Simulation summary

r2SCAN meta-GGA run on NbW2Mo in F-43m, No. 216 finished: DOS within ~0.4 eV of E_F = 0.456 states/eV per atom
r2SCAN meta-GGA run on Nb2Pd9Sb in P4/mmm, No. 123, V_Nb^×, 24-atom simulation cell finished: DOS within ~0.4 eV of E_F = 0.434 states/eV per atom
r²SCAN+SOC run on PtPd2Ge4 in R-3m, No. 166, (10-11) facet, slab thickness = 13.5 Å finished: work function φ = 4.75 eV
HSE06 hybrid DFT run on Ti2Co2Pd in P4/mbm, No. 127 (remark: doubtful: it includes the strain energy of another functional's geometry) finished: formation energy from the elements = -0.22 eV atom⁻¹
SCAN run on magnesium carbodiimide (MgCN2) in R-3m, No. 166, (11-20) facet, slab thickness = 8.2 Å finished: conduction band minimum below the vacuum level = 1.61 eV
GGA-PBEsol run on Mg2Cd2STe3 in Cm, No. 8, (010) facet, slab thickness = 6.7 Å finished: ionization potential (IP) = 5.56 eV
HSE06 hybrid DFT run on KHClI in Pm, Rb substituting for K, 1 in 8 finished: theoretical maximum gap around the Fermi energy = 4.875 eV, theoretical energy separation between the highest filled and lowest empty states = 4.875 eV
HSE06 hybrid DFT run on Ca2Pt3AlGe4 in P-4m2, No. 115, V_Pt^× (5-fold site), 30-atom simulation cell finished: DOS within ~0.4 eV of E_F = 0.316 states/eV per atom
PET-OMAD-S (machine-learned potential) run on Sn2SiSe2S2 in Cm, No. 8 finished: Debye temperature from elastic constants = 201.0 K
MS-PBEl run on Hf4ZnN2 in P21/m, No. 11, H_i^×, 28-atom simulation cell finished: DOS within ~0.4 eV of E_F = 0.304 states/eV per atom
r2SCAN meta-GGA run on Ca2RhPt3Si4 in P-4m2, neutral Pt vacancy (4-fold site), 40-atom cell, from the pure elements finished: formation energy E_f = 2.98 eV
rev-vdW-DF2 run on In6Ga2TeSe5S2 in Cm, No. 8 finished: cell volume per atom = 28.6 Å³/atom
r2SCAN meta-GGA run on BaMgAgGa in R3m, No. 160, Xe_i^×, 32-atom cell, chemical potentials of the pure elements finished: formation energy E_f = 3.32 eV
GGA-PBEsol run on GaAlAsSb in P-4m2, neutral Al vacancy (next to 4 As), 32-atom cell finished: theoretical maximum gap around the Fermi energy = 0.265 eV, theoretical energy separation between the highest filled and lowest empty states = 0.000 eV
r2SCAN meta-GGA run on Zr4PtCu in P4/mmm, (110) surface, 7.0 Å film finished: surface energy per unit area = 1.82 J/m²
r2SCAN meta-GGA run on SrLaTi2O6 in Pmn21 finished: unit-cell parameter a = 7.837 Å, lattice constant b = 5.542 Å, lattice parameter c = 5.553 Å
DFT-LDA run on IrPt, film, in (001) orientation,, thickness t ≈ 8 Å finished: theoretical band gap E_g = 0.00 eV
GGA-PBEsol run on α-Sr2VO4 in I4/mmm, No. 139, Ca_Sr, site fraction 1/10 finished: substitution energy = 0.05 eV
OFR2 run on HfTa7C8 in P2/m, No. 10, Hf_Ta^× (site 1 of 5), 32-atom cell, chemical potentials of the pure elements (remark: doubtful: it includes the strain energy of another functional's geometry) finished: formation energy E_f = -1.09 eV
HSE06 hybrid DFT run on MoSeTe in Imm2, No. 44, Bi_Se (site 2 of 2), site fraction 1/8 (remark: doubtful: it includes the strain energy of another functional's geometry) finished: substitution energy = 2.19 eV
DFT-LDA run on monoclinic germanium(IV) oxide, (001) facet, slab thickness = 4.4 Å finished: conduction band minimum below the vacuum level = 5.64 eV
BEEF-vdW run on Ta3Nb4 in I4/mmm, No. 139, (110) facet, slab thickness = 11.6 Å (remark: doubtful) finished: DOS within ~0.2 eV of E_F = 1.472 states/eV per atom
optPBE-vdW run on Cd5HgS3Te2Se in Cm, No. 8 (remark: doubtful: it includes the strain energy of another functional's geometry) finished: formation energy from the elements = -0.50 eV atom⁻¹
MACE-MPA-0 (machine-learned potential) run on ScRhPt2 in P4/mmm, No. 123, Hf_Sc, site fraction 1/8 finished: substitution energy = -0.54 eV